Computed values

HSE06 hybrid DFT predicts that Os on C's site in C [Fd-3m] (charge +1, spin 1/2, about D2d symmetry, nucleus: C with 4 C at 1.54 to 1.56 Å, 2.97 Å from the atom with the most spin, mean of 4 alike) has a ¹³C hyperfine tensor eigenvalue with the smallest absolute value of 0.39 MHz, a principal ¹³C hyperfine coupling constant of intermediate magnitude of -1.73 MHz, a ¹³C hyperfine principal value A_zz (largest in magnitude) of -1.86 MHz and a part of the ¹³C hyperfine constant a_iso due to core-electron spin polarization of 0.10 MHz.
HSE06 hybrid DFT gives Cl(C)–P(C) in 4H-carborundum [No. 186] (4H polytype, charge -1, spin 1/2, on the hexagonal site of C and the quasi-cubic site of C, about C1 symmetry, nucleus: C with 4 Si at 1.87 to 1.89 Å, 4.42 Å from the atom with the most spin) (remark: probably depends on the cell's size) a ¹³C hyperfine tensor eigenvalue with the smallest absolute value of 20.4 MHz, a principal ¹³C hyperfine coupling constant of intermediate magnitude of 20.6 MHz, a ¹³C hyperfine principal value A_zz (largest in magnitude) of 24.7 MHz and a part of the ¹³C hyperfine constant a_iso due to core-electron spin polarization of -0.95 MHz.